Simulation summary

At the HSE06 level, PdSeO4 (C2/c) shows a computed energy band gap of 3.39 eV.
According to r2SCAN+U, Li<sub>2</sub>CrMoO<sub>4</sub> (lithium chromium molybdenum oxide) (#74) has a volumetric mass density of 4.93 g/cc and a ΔE vs. competing phases of 17 meV atom⁻¹.
At the PBE level, ZrPCl (#186) shows a net magnetic moment μ of 0.00 μB/atom.
At the PBE level, intermetallic ZrNb<sub>3</sub>Ru<sub>4</sub> (#229) shows a volumetric mass density of 9.85 g/cc, an atomization energy per atom of 7.05 eV per atom and a N(E<sub>F</sub>) of 1.47 per eV per atom.
According to r2SCAN, Cu3Mn2Cl10 (C2/m) has a volumetric mass density of 3.52 g/cc, a ΔE vs. competing phases of 62 meV atom⁻¹, an atomization energy per atom of 3.11 eV per atom and a N(E<sub>F</sub>) of 0.54 per eV per atom.
According to PBE, RbMoN<sub>2</sub> (rubidium molybdenum nitride) (#166) has an incompressibility of 120 GPa.
At the r2SCAN level, GdC<sub>2</sub> (gadolinium carbide) (#139) shows an E<sub>form</sub> of -0.31 eV per atom. When it is measured, the formation enthalpy is -101.2 kJ/mol (298 K, solid-state galvanic cell).
According to r2SCAN, LiCuMnS<sub>2</sub> (lithium copper manganese sulfide) (#43) has a maximal altermagnetic spin-splitting energy of 0.36 eV and a mean altermagnetic spin-splitting energy ⟨ΔE⟩ of 0.080 eV.
At the PET-OMat, anharmonic (SCPH), static frequency at 300 K (on a structure that the potential relaxed and DFT didn't) level, Rb<sub>2</sub>KVCl<sub>5</sub> (rubidium potassium vanadium chloride) (#123) (temperature: 300) shows a static-limit frequency of the softest q = 0 optical phonon at 300 K from SCPH with a machine-learned force field of 39 1/cm.
At the r2SCAN+rVV10 level, TcCl<sub>4</sub> (technetium chloride) (#13) shows an E<sub>form</sub> of -1.04 eV per atom.
At the r2SCAN level, HgReF<sub>6</sub> (mercury rhenium fluoride) (#148) shows a computed minimum direct energy gap of 1.01 eV.
According to r2SCANh, SrAl2Te4 (I422) has an E<sub>form</sub> of -1.05 eV per atom.